DFT results

amorphous InGaZnO4 of low density (4.75 g/cm³), O atom (bonded to 2 Ga and 1 Zn at 1.85 to 1.91 Å), defect-free, quenched sample 6 | r2SCAN with semicore states (remark: such values missed their lab check; a learned potential made the glass) | NQCC C_Q for ¹⁷O: 5.97 MHz